{"compound": "rhombohedral Fe₄Ni", "space_group": "R-3m", "experimental value": "Fe0.8Ni0.2 (alloy): saturation moment per atom = 2.22 μB", "method": "r2SCAN+rVV10", "largest site-resolved magnetic moment [μB]": 2.96, "magnetic polarization J [T]": 2.44, "magnitude of the spin polarisation of the Fermi-level density of states [%]": 55, "energy change from FM to the most stable non-FM ordering [meV per magnetic atom]": 138}
{"compound": "rhombohedral ordered SnTe₀.₈₇₅Se₀.₁₂₅", "space_group": "R3m", "method": "r2SCAN+rVV10", "magnetization M [μ_B/atom]": 0.00}
{"compound": "monoclinic Ra₃La₄O₉", "space_group": "Cc", "method": "a fit to the RPA's screening (on r2SCAN's bands)", "range-separation parameter of the model dielectric function [Å⁻¹]": 1.36}
{"compound": "monoclinic V₂P₃O₁₀", "space_group": "P2₁/m", "method": "r2SCAN+rVV10", "magnetization M [μ_B/atom]": 0.00}
{"compound": "Zn7Mo6O24", "space_group": "P-1", "system": "neutral Zn vacancy", "method": "r2SCAN+U", "change in total cell magnetization due to one vacancy [μB]": 0.00}
{"compound": "orthorhombic Y₂AlS", "space_group": "Cmcm", "system": "(111) facet", "method": "r²SCAN", "electron work function [eV]": 3.32}
{"compound": "rhombohedral CsMo₆Te₇", "space_group": "R-3", "method": "r²SCAN", "magnetization M [μ_B/atom]": 0.00}
{"compound": "alpha-barium hexafluorozirconate", "method": "r2SCAN+rVV10", "magnetization M [μ_B/atom]": 0.00}
{"compound": "Ni27ZnSi26", "space_group": "Pm-3m", "system": "(211) surface, no spin", "method": "r²SCAN", "electron work function [eV]": 4.90}
{"compound": "orthorhombic Mg₇SiN₆", "space_group": "Ibam", "system": "(233) facet", "method": "r²SCAN", "remark": "perhaps lowered by a distortion", "γ_surf [J m⁻²]": 1.64}
{"compound": "trigonal Ba₂₄Pt₃Ti₂₀GeO₇₂", "space_group": "P3m1", "method": "r²SCAN", "V/N [Å3/atom]": 13.3}
{"compound": "tetragonal YTOS", "space_group": "I4/mmm", "experimental value": "band gap = 1.9 eV", "method": "HSE06", "calculated smallest valence-to-conduction band separation at the same k-point [eV]": 1.98, "calculated Eg (with SOC) [eV]": 1.93, "density [g/cc]": 4.30, "decomposition energy (negative if stable) [meV/atom]": -37}
{"compound": "trigonal BaCd₂V₂O₈", "space_group": "P-3", "method": "r2SCAN+U", "V/N [Å3/atom]": 18.6}
{"compound": "monoclinic Sc₅SiTe₅", "space_group": "C2/m", "method": "r²SCAN", "elastic shear modulus [GPa]": 39, "Young's modulus E [GPa]": 95}
{"compound": "orthorhombic Pr₂CoN₃", "space_group": "Immm", "method": "r2SCAN+rVV10", "density [g/cc]": 7.47, "decomposition energy (negative if stable) [meV/atom]": -32, "N(EF) [per eV per atom]": 0.21}
{"compound": "MgAg8Cd3In4", "space_group": "Pm-3m", "method": "r²SCAN", "magnetization M [μ_B/atom]": 0.00}
{"compound": "monoclinic Hf₁₅RuGe₁₆", "space_group": "Cm", "method": "r²SCAN", "magnetization M [μ_B/atom]": 0.00}
{"compound": "rhombohedral La₃Au₄", "space_group": "R-3", "method": "r²SCAN", "V/N [Å3/atom]": 25.7}
{"compound": "rhombohedral La₂MgGeO₆", "space_group": "R-3", "system": "(11-20) facet", "method": "band alignment (HSE06, as a correction to r2SCAN)", "HSE06 conduction band offset relative to GaN [eV]": 1.92, "valence-band discontinuity ΔEv seen by holes from GaN (HSE06 hybrid functional) [eV]": 1.00, "minimum carrier injection barrier from GaN at the lowest-energy surface in HSE06 [eV]": 1.00}
{"compound": "cubic sodium oxide", "space_group": "Fm-3m", "method": "RPA on RPBE's orbitals, for r2SCAN's lowest face", "E_surf (RPA) [J m⁻²]": 0.41}
{"compound": "tetragonal PtSi₁₅C₁₆", "space_group": "I-42m", "system": "no spin", "method": "r²SCAN", "heat of formation [eV/atom]": -0.14}
{"compound": "rhombohedral Cr₇Tc", "space_group": "R-3m", "method": "r²SCAN", "V/N [Å3/atom]": 12.9}
{"compound": "tetragonal La₂Pt₃GaSi₄", "space_group": "P-4m2", "method": "r²SCAN", "density [g/cc]": 9.43, "decomposition energy (negative if stable) [meV/atom]": -12, "crystal binding energy relative to isolated atoms [eV/atom]": 5.71, "N(EF) [per eV per atom]": 0.32}
{"compound": "orthorhombic Y₂ZrN", "space_group": "Immm", "system": "(103) facet", "method": "r2SCAN+rVV10", "electron work function [eV]": 3.04}